Simulation summary

InP (F4̄3m, cubic), Bi_P at the In core of the 90° Shockley partial dislocation, Burgers vector 1/6⟨112⟩, line along ⟨110⟩, glide plane (111), core structure: glide set, with the double-period reconstruction, one defect per 16.7 Å of line by r2SCAN meta-GGA -> d_NN(Bi), bulk, q = 0 2.80 Å, Lowdin charge of Bi, bulk defect in charge state 0 -0.04 e, defect-induced volume change upon relaxation in the bulk, charge 0 20.3 Å^3